{"compound": "MnPd7As2", "space_group": "I4/mmm, No. 139", "method": "r2SCAN", "color coordinate L*": 79, "CIELAB a*": 3, "colour coordinate b*": 2, "C*": 3}
{"compound": "Zr2O", "space_group": "P-3m1, No. 164", "method": "r2SCAN", "color coordinate L*": 77, "CIELAB a*": 1, "colour coordinate b*": 5, "C*": 5}
{"compound": "K3Hg4F12", "space_group": "Im-3, No. 204", "method": "r2SCAN", "color coordinate L*": 22, "CIELAB a*": -7, "colour coordinate b*": 0.00, "C*": 7}
{"compound": "MoCu4", "space_group": "I4/mmm, No. 139", "method": "r2SCAN", "color coordinate L*": 83, "CIELAB a*": 3, "colour coordinate b*": 6, "C*": 7}
{"compound": "SbAs2P", "space_group": "Pm, No. 6", "method": "r2SCAN+rVV10", "color coordinate L*": 76, "CIELAB a*": 1, "colour coordinate b*": -3, "C*": 3}
{"compound": "HfTi2C3", "space_group": "P-3m1, No. 164", "method": "r2SCAN", "color coordinate L*": 72, "CIELAB a*": 0.00, "colour coordinate b*": 2, "C*": 2}
{"compound": "La6Au5Zn", "space_group": "Immm, No. 71", "method": "r2SCAN", "color coordinate L*": 84, "CIELAB a*": -9, "colour coordinate b*": 12, "C*": 15}
{"compound": "Ir3Ge7-type Mo3Sb7", "method": "r2SCAN", "color coordinate L*": 78, "CIELAB a*": 1, "colour coordinate b*": -2, "C*": 2}
{"compound": "Sr2Rh4AuSn3", "space_group": "P-4m2, No. 115", "method": "r2SCAN", "color coordinate L*": 78, "CIELAB a*": 1, "colour coordinate b*": 4, "C*": 4}
{"compound": "Yb2Cu2Al", "space_group": "Immm, No. 71", "method": "r2SCAN", "color coordinate L*": 87, "CIELAB a*": -1, "colour coordinate b*": 3, "C*": 3}
{"compound": "Mg6PdSn2", "space_group": "P-62m", "method": "r2SCAN", "color coordinate L*": 87, "CIELAB a*": -1, "colour coordinate b*": 4, "C*": 4}
{"compound": "SrSbF", "space_group": "P2_1/m, No. 11", "method": "r2SCAN+rVV10", "color coordinate L*": 80, "CIELAB a*": -2, "colour coordinate b*": 12, "C*": 12}
{"compound": "ErZnAl", "space_group": "P63/mmc", "method": "r2SCAN", "color coordinate L*": 72, "CIELAB a*": 8, "colour coordinate b*": 10, "C*": 12}
{"compound": "ScPtIn4", "space_group": "Cmcm, No. 63", "method": "r2SCAN", "color coordinate L*": 84, "CIELAB a*": 0.00, "colour coordinate b*": 0.00, "C*": 0.00}
{"compound": "MgGa6", "space_group": "P4/nbm, No. 125", "method": "r2SCAN", "color coordinate L*": 91, "CIELAB a*": -1, "colour coordinate b*": -1, "C*": 2}
{"compound": "BiSb2Te3", "space_group": "P-3m1", "method": "r2SCAN+rVV10", "color coordinate L*": 88, "CIELAB a*": 0.00, "colour coordinate b*": -3, "C*": 3}
{"compound": "YCuSi3", "space_group": "P2/m", "method": "r2SCAN", "color coordinate L*": 79, "CIELAB a*": -1, "colour coordinate b*": 3, "C*": 3}
{"compound": "Sr2AuGa3Sn4", "space_group": "P-4m2", "method": "r2SCAN", "color coordinate L*": 83, "CIELAB a*": -1, "colour coordinate b*": 2, "C*": 2}
{"compound": "Ta4GaC2P", "space_group": "P-6m2, No. 187", "method": "r2SCAN", "color coordinate L*": 74, "CIELAB a*": 3, "colour coordinate b*": -2, "C*": 4}
{"compound": "NdIrP", "space_group": "I4_1md, No. 109", "method": "r2SCAN", "color coordinate L*": 75, "CIELAB a*": -2, "colour coordinate b*": 2, "C*": 3}
{"compound": "La5RuGa2", "space_group": "Pbam, No. 55", "method": "r2SCAN", "color coordinate L*": 80, "CIELAB a*": 0.00, "colour coordinate b*": 2, "C*": 2}
{"compound": "Er2CuGe6", "space_group": "Amm2", "method": "r2SCAN", "color coordinate L*": 83, "CIELAB a*": 0.00, "colour coordinate b*": 2, "C*": 2}
{"compound": "Sc6MgNi2", "space_group": "Immm, No. 71", "method": "r2SCAN", "color coordinate L*": 77, "CIELAB a*": 1, "colour coordinate b*": 1, "C*": 2}
{"compound": "HfIrZn", "space_group": "Cmcm, No. 63", "method": "r2SCAN", "color coordinate L*": 71, "CIELAB a*": 3, "colour coordinate b*": 1, "C*": 3}